First-principles data

Compound & Space group & Theory & Energy of mixing from InAl3N2P2 and InAl3N2As2 in the Pm structure [meV/atom] \\
\hline
InAl3N2AsP & Pm & PET-MAD-S 1.6 (machine-learned potential) & 1.800 \\